{"compound": "Sc2Os5B4", "space_group": "Pbam", "method": "r2SCAN", "formation energy from the elements [eV atom⁻¹]": -0.5}
{"compound": "rhombohedral Co₁₀Ge₃O₁₆", "space_group": "R-3m, No. 166", "system": "neutral missing O atom (v_O)", "method": "r2SCAN", "change in net spin moment caused by a single vacancy [Bohr magnetons]": 0.00}
{"compound": "Y3Ni19B10", "space_group": "C2/m", "method": "r2SCAN", "compression modulus [GPa]": 218}
{"compound": "tetragonal Ag₂CdSiSe₄", "space_group": "I-42m, No. 121", "method": "DD-RSH-CAM with spin-orbit coupling", "offset of the lowest direct gap above the band gap calculated with DD-RSH-CAM [eV]": 0.02}
{"compound": "Sr2AlO3Br", "space_group": "P4/nmm", "method": "r2SCAN", "atomic volume [Å³ per atom]": 16}
{"compound": "monoclinic Cu₂NiSiO₅", "space_group": "C2/m, No. 12", "method": "r2SCAN+U", "computed band-gap energy [eV]": 2.0}
{"compound": "tetragonal BeAl₂SiN₄(111) slab", "space_group": "I-42m, No. 121", "method": "r2SCAN+rVV10", "remark": "may be polar", "surface energy γ [J/m²]": 3.5}
{"compound": "orthorhombic PoO₂(110) slab", "space_group": "Pbca, No. 61", "method": "r2SCAN", "surface energy γ [J/m²]": 0.6}
{"compound": "tetragonal Y₇Pd₄₀PtSn₈", "space_group": "I4/mmm, No. 139", "system": "NM calculation", "method": "r2SCAN", "atomic volume [Å³ per atom]": 18}
{"compound": "TlBi3O4Cl2", "space_group": "Amm2", "method": "r2SCAN+rVV10", "shear modulus [GPa]": 23, "Young's modulus E [GPa]": 60}
{"compound": "NaPt4Ga2", "space_group": "P42/mnm", "method": "r2SCAN", "compression modulus [GPa]": 151}
{"compound": "orthorhombic Th₃Tl₅", "space_group": "Cmcm, No. 63", "method": "r2SCAN", "compression modulus [GPa]": 76}
{"compound": "rhombohedral Ir₃Te₈(21-31) slab", "space_group": "R-3, No. 148", "method": "r2SCAN+rVV10", "work function Φ [eV]": 4.9}
{"compound": "NaTbSi2O6", "space_group": "P-1", "system": "(001) surface", "method": "HSE06, as a correction to r2SCAN", "remark": "4f levels left out", "depth of the HSE06 conduction band minimum below the vacuum level [eV]": 0.76, "IP (HSE06, most stable facet) [eV]": 6.75}
{"compound": "Bi2SiO5", "space_group": "Cmc21", "method": "G0W0@r2SCAN", "one-shot GW band gap [eV]": 4.52}
{"compound": "Y3As2Te", "space_group": "I4/mmm", "method": "r2SCAN", "surface energy of the most stable facet and termination [J/m²]": 0.33, "electron work function for the energetically most favorable surface orientation and termination [eV]": 2.96}
{"compound": "orthorhombic MgBe₂Te₃(010) slab", "space_group": "Cmc2₁, No. 36", "method": "r2SCAN", "surface energy γ [J/m²]": 0.3}
{"compound": "9R-BaRuO₃(02-21) slab", "method": "r2SCAN", "surface energy γ [J/m²]": 1.0}
{"compound": "triclinic Y₃₆Ir₁₂CO₁₂", "space_group": "P1, No. 1", "system": "NM calculation", "method": "r2SCAN", "computed band-gap energy [eV]": 0.0}
{"compound": "orthorhombic Mg₆PtAg₅", "space_group": "Cmmm, No. 65", "method": "r2SCAN", "formation energy from the elements [eV atom⁻¹]": -0.3}
{"compound": "orthorhombic Pr₃Ru₂Ge₂", "space_group": "Pbcm, No. 57", "method": "r2SCAN", "remark": "4f moments left out", "magnetic moment [μ_B/atom]": 0.0}
{"compound": "tetragonal ZrTi₂O₆", "space_group": "P4₂/mnm, No. 136", "method": "DD-r2SCANH with spin-orbit coupling", "E_g^dir − E_g (DD-r2SCANH) [eV]": 0.09}
{"compound": "sulvanite-type Cu₃TaSe₄", "method": "r2SCAN+rVV10", "elongation of the Wulff polyhedron": 1, "ECS flatness": 1, "dominant facet family's share of the equilibrium crystal shape (ECS) area [%]": 74, "mean surface energy of the equilibrium morphology [J/m²]": 0.642, "E_form (5 nm NP) [eV atom⁻¹]": -0.446}
{"compound": "rhombohedral SrAl₂Sb₂O₇", "space_group": "R-3, No. 148", "method": "HSE06", "computed band-gap energy [eV]": 4.4}